Computed values

Formula; Space group; System; Functional; Remark; Result
ordered InSbSe1.5Te1.5; C2/m; sheet, 2 layers; HSE06+D3(BJ); -; EA 4.68 eV
Zr2Ge; P-62m; -; PET-OMAD-S (machine-learned potential); -; "elastic stiffness coefficient c44 63.30 GPa; VRH Poisson's ratio 0.304; polycrystalline longitudinal elastic wave velocity v_l 5.101 km/s; S-wave velocity of the polycrystalline material 2.705 km/s; θ_D from elastic constants 333.3 K"
Hf5TiN5; C2/m; neutral N vacancy defect (site 2 of 3), 33-atom cell; PBEsol; -; D(E) averaged from about 0.4 eV below to about 0.4 eV above E_F 0.393 states/eV per atom
Nb3Te2Se4; P1; -; vdW-DF3-opt2; doubtful: it includes the strain energy of another functional's geometry; E_form -0.72 eV/atom
(101)-oriented Zr5Ga3 surface; I4/mcm; 7.2 Å film; PBEsol; -; D(E) averaged from about 0.2 eV below to about 0.2 eV above E_F 1.280 states/eV per atom
(0001)-oriented hexagonal potassium bismuthide surface; P63/mmc; 16.3 Å film; PBEsol; -; EA 2.17 eV
CsLiPbSe2; -; (001) film, about 10 Å thick (on the ordered crystal's own axes), with Tl for the outermost Cs; LDA; -; EA 4.01 eV
CsLaIn2Br6; R3; neutral In vacancy defect (site 1 of 2), 30-atom cell; r²SCAN; -; max. atomic spin moment m_s 0.378 μB
La2Sb; P4/nmm; -; r2SCAN-L; -; D(E) averaged from about 0.2 eV below to about 0.2 eV above E_F 1.097 states/eV per atom
ErCoSi2; Cmcm; -; PBEsol; -; "lattice constant a 3.979 Å; b 16.22 Å; c lattice constant 3.886 Å; crystallographic density D_x 7.476 g/cm^3; mean nearest-neighbor separation 2.412 Å; smallest interatomic separation 2.201 Å"
ordered In0.25Ga0.75N; P3m1; Ga-site Sn (site 3 of 6), 1 in 18; r2SCAN+D3(BJ); doubtful: it includes the strain energy of another functional's geometry; substitution energy 2.55 eV
Ga5N2As2Sb; R3m; (11-20) surface, 7.4 Å film; r2SCAN+D3(BJ); -; valence band maximum below the vacuum level 5.06 eV
BiAs3Se6; P21/m; -; PBEsol; -; calculated direct gap E_g,dir 0.725 eV
ZrSnS4; Pmn21; sheet, 2 layers; r2SCAN+rVV10; -; valence band maximum below the vacuum level 6.89 eV
W2Ir5Pt; Amm2; neutral Pt vacancy defect, 32-atom cell; LDA; -; D(E) averaged from about 0.4 eV below to about 0.4 eV above E_F 0.632 states/eV per atom
ordered TaMoSe3.5Te0.5; Pm; -; LDA; -; D(E) averaged from about 0.4 eV below to about 0.4 eV above E_F 0.583 states/eV per atom